Computed values

An O atom (bonded to 3 In; 3.83 Å from the defect) at an O vacancy (charge +2; the missing O was bonded to 1 In, 1 Ga and 2 Zn; nearest metals Zn at 1.9 Å, Ga at 2.4 Å, Zn at 2.5 Å, In at 2.6 Å and Ga at 3.4 Å) in amorphous InGaZnO4 was studied in DFT (r2SCAN) (remark: not checked against measurements; a learned potential made the glass; includes a lasting rearrangement of the glass; without the cell's charged background, about 0.2 eV higher per unit of positive charge; with the core hole its sign may differ), where its initial-state O 1s binding-energy shift (relative to its element's mean in the defect-free film) equals 0.55 eV and its initial-state O 1s binding-energy shift (relative to the same atom without the defect) equals 0.42 eV.